With DFT (PBEsol), we obtain for ordered Ta5Ge2.5Si0.5 in Fmm2 a volume of 16.2 Å³ per atom. Calculations on rock salt NdSe in Fm-3m with r2SCAN meta-GGA yield an elastic constant C12 of 60.12 GPa, an elastic constant C44 of 18.99 GPa, a largest spin moment on one atom of 3.050 μB, a Poisson's ratio (Hill average) of 0.361, a longitudinal speed of sound in a polycrystal of 4.495 km/s and a transverse speed of sound in a polycrystal of 2.096 km/s. As measured, it has an ordered moment of 1.57 μB (cubic, for Nd, 4.2 K). Calculations on a 2D form of MoSSe with DFT (PBEsol) (remark: doubtful) yield an ionization potential of 5.31 eV. Calculations on VTiC2 in P4/mmm with DFT (PBEsol) (remark: without LO-TO splitting) yield a highest zone-center phonon frequency of 697 cm⁻¹. Calculations on Co2NF in P-4m2 with DFT (PBEsol) yield a volume of 10.0 Å³ per atom. With rVV10, we obtain for MoSTe in R3m (remark: doubtful: it includes the strain energy of another functional's geometry) a formation energy of -0.31 eV per atom. Calculations on ordered Ti0.5Zr0.5C in P4/mmm with SCAN (remark: doubtful: it includes the strain energy of another functional's geometry) yield a formation energy of -0.93 eV per atom. With PET-MAD-S 1.6 (machine-learned potential), we obtain for AlCd in R-3m a bulk modulus of 74 GPa.